First-principles data

r²SCAN+rVV10 predicts that RuCo2 in Immm, no. 71 has a density of states within about 0.4 eV of the Fermi energy of 1.300 states/eV per atom.
r2SCAN predicts that germanium substituting for cobalt in CuCoGaO4 in Imma, no. 74 (1 in 4) (remark: not the ground state; doubtful) has a density of states within about 0.4 eV of the Fermi energy of 0.234 states/eV per atom, a spin polarization P close to the Fermi level of -93.10 % and a cell spin magnetic moment of 15 μB.
HSE06 predicts that Ti7BiGa4N4 in P-6m2, no. 187 (middle pair) has a density of states within about 0.4 eV of the Fermi energy of 0.380 states/eV per atom.
SCAN+rVV10 gives a neutral interstitial boron atom in Y2Rh3Si in R-3m, no. 166 (24-atom cell) a density of states within about 0.4 eV of the Fermi energy of 0.452 states/eV per atom.
r2SCAN predicts that La8Ir3PdAu4 in R-3m, no. 166 has a density of states within about 0.4 eV of the Fermi energy of 0.562 states/eV per atom.
LDA predicts that a neutral O interstitial in NiGaSn in F-43m (24-atom cell) has a density of states within about 0.4 eV of the Fermi energy of 0.423 states/eV per atom.
r2SCAN predicts that Pd substituting for Fe (site 4 of 4) in Fe13Ge3 in Pm-3m (7.69% Pd) has a density of states within about 0.4 eV of the Fermi energy of 0.598 states/eV per atom, a spin polarization P close to the Fermi level of -41.88 %, a cell spin magnetic moment of 31.25 μB and a maximum atom-resolved spin moment of 2.975 μB.
PBEsol gives vanadium substituting for manganese in MoMnFeAl in P4mm, no. 99 (1 in 8) a density of states within about 0.4 eV of the Fermi energy of 0.732 states/eV per atom.
SG4 predicts that cadmium substituting for aluminum in ZrAl2Si in I4/mmm, no. 139 (1 in 18) has a density of states within about 0.4 eV of the Fermi energy of 0.357 states/eV per atom.
r2SCAN gives a neutral calcium-on-tellurium antisite (next to 3 Ca, 1 Sc and 2 Y) in Ca4Y3ScTe8 in R-3m, no. 166 (32-atom cell) a density of states within about 0.4 eV of the Fermi energy of 0.492 states/eV per atom.
PBEsol predicts that the neutral titanium vacancy (site 3 of 5) in Ti12InSn3 in Pmmm, no. 47 (32-atom cell) has a density of states within about 0.4 eV of the Fermi energy of 1.462 states/eV per atom.
HSE06 gives nitrogen substituting for chlorine (site 2 of 4) in Sc5CCl8 in C2/m, no. 12 (1 in 16) a density of states within about 0.4 eV of the Fermi energy of 0.208 states/eV per atom.
LDA gives MnFe in R-3m a density of states within about 0.4 eV of the Fermi energy of 1.406 states/eV per atom, a spin polarization P close to the Fermi level of 47.73 %, a maximum atom-resolved spin moment of 1.575 μB, a spin-orbit-induced magnetic anisotropy energy (positive for an easy axis) of 0.000 meV/atom, a uniaxial magnetocrystalline anisotropy constant Ku (positive for easy axis) of 0.004 MJ/m³ and a μ_orb of the most magnetic element of 0.041 μB.
PBEsol predicts that the neutral zirconium vacancy (11-fold site) in Zr6SnBi2 in P31m, no. 157 (27-atom cell) has a density of states within about 0.4 eV of the Fermi energy of 0.613 states/eV per atom.
r2SCAN predicts that a neutral calcium-on-barium antisite in BaSrCa2Pt in P4/mmm, no. 123 (30-atom cell) has a density of states within about 0.4 eV of the Fermi energy of 0.735 states/eV per atom.
OFR2 predicts that the neutral nitrogen vacancy in Zr6C3N2 in C2/m, no. 12 (33-atom cell) has a density of states within about 0.4 eV of the Fermi energy of 0.311 states/eV per atom.